Computed values

Task: estimate the OFR2 result for Au_Pt in Ru4Pt (P6_3/mmc, no. 194) (with 25% gold).
Answer: density of states within about 0.4 eV of the Fermi energy 0.943 states/eV per atom

Task: estimate the PBEsol result for neutral Fe_Mn in MnFeCo2 (I-4m2, no. 119) (32-site supercell) (remark: doubtful).
Answer: density of states within about 0.4 eV of the Fermi energy 1.221 states/eV per atom, spin polarisation near the Fermi level -18.02 %, cell spin magnetic moment 16.45 μB and largest on-site spin moment 2.285 μB

Q: What does HSE06 give for thenardite-type Cd2SiO4(001) surface (d_slab = 8.9 Å)?
A: The CBM depth below vacuum is 4.80 eV.

Task: estimate the HSE06 result for Ir3Cu2(10-11) surface (R-3m, no. 166) (d_slab = 4.6 Å) (remark: doubtful: the cells may differ in a second way, such as a distortion that only some of them made, so their differences needn't come from the stated change).
Answer: workfunction 5.02 eV

Q: What does PBEsol give for neutral Va_O (site 1 of 3) in Mn3TeO8 (C2/m, no. 12) (36-site supercell) (remark: not the ground state; doubtful: the cell isn't fully relaxed)?
A: The density of states within about 0.4 eV of the Fermi energy is 0.399 states/eV per atom, the spin polarisation near the Fermi level is -8.86 %, the cell spin magnetic moment is 28.76 μB and the largest on-site spin moment is 3.123 μB.

Task: estimate the PET-OMat-S (machine-learned potential) result for ScZrPSe (R3m, no. 160).
Answer: lowest optical phonon frequency at Γ (imaginary shown as negative) 148.8 1/cm

Task: estimate the PET-OMat-S (machine-learned potential) result for Cu2InAlSe4 (I-42m, no. 121).
Answer: second-order elastic constant C44 32.76 GPa, Poisson's ratio (Hill) 0.322, longitudinal sound velocity v_l (polycrystalline) 4.197 km/s, isotropic aggregate V_S 2.152 km/s and Debye temperature from elastic wave velocities 249.9 K

Q: What does r2SCAN give for Ca2PF (Pmmn, no. 59)?
A: The E_f is -2.41 eV/atom.

Q: What does r2SCAN give for the (110) surface of GeSi2 (I41/amd) (12.4 Å film, hydrogen-capped)?
A: The CBM depth below vacuum is 3.66 eV.

Q: What does PBEsol give for Na substituting for Fe in FeSn2 (I4/mcm) (1 in 8) (remark: not the ground state)?
A: The energy of substitution is 1.09 eV.

Q: What does OFR2 give for neutral Va_B (site 1 of 3) in UWB4 (Cmmm, no. 65) (24-site supercell) (remark: doubtful)?
A: The cell spin magnetic moment is 4.084 μB.

Q: What does SG4 give for Ba4GeTeIBr (P2/m, no. 10)?
A: The atomic volume is 40.6 Å^3/atom.

Task: estimate the PET-OMAD-S (machine-learned potential) result for YSc2N3(100) surface (Pmmn, no. 59) (d_slab = 9.7 Å).
Answer: surface energy σ 2.49 J/m^2

Q: What does MACE-MPA-0 (machine-learned potential) give for Ta2Mo2CN (P-3m1)?
A: The G_H is 70.54 GPa, the Young's modulus E in the Hill approximation is 195.2 GPa, the second-order elastic constant C11 is 405.3 GPa, the second-order elastic constant C12 is 151.5 GPa, the second-order elastic constant C13 is 247.0 GPa and the second-order elastic constant C33 is 464.2 GPa.

Q: What does vdW-DF-C09 give for a sheet of AlSCl (P3m1) (1 layer) (remark: doubtful)?
A: The ionization energy is 7.50 eV.

Task: estimate the optB88-vdW result for a sheet of Hf3Ta2Se10 (C2/m) (1 layer).
Answer: workfunction 5.41 eV